Calculated properties

## TaNbMoP3 (Cm, no. 8), neutral missing P atom (next to 2 Mo, 1 Nb and 3 Ta), 36-atom cell, chemical potentials of the pure elements
r2SCAN+SOC results
remark: doubtful: it includes the strain energy of another functional's geometry
formation energy: 4.14 eV

## Ti6Rh7Al16 (Fm-3m, no. 225), neutral Mg interstitial, 29-atom cell, chemical potentials of the pure elements
r2SCAN+rVV10 results
formation energy: 0.01 eV